DFT results

[r2SCAN+rVV10] amorphous HfOF₂, ligand transfer F* + HCl → Cl* + HF, which hands Cl to a top Hf atom (originally bonded to 6 F), 1.39 nm² slab cell (remark: one site of one small amorphous model): new Cl–Hf bond length in the product = 2.30 Å
[r2SCAN+rVV10] amorphous HfF₄, ligand transfer F* + SiCl(CH3)3 → Cl* + SiF(CH3)3, which hands Cl to a top Hf atom (originally bonded to 6 F), 1.39 nm² slab cell (remark: one site of one small amorphous model): new Cl–Hf bond length in the product = 2.32 Å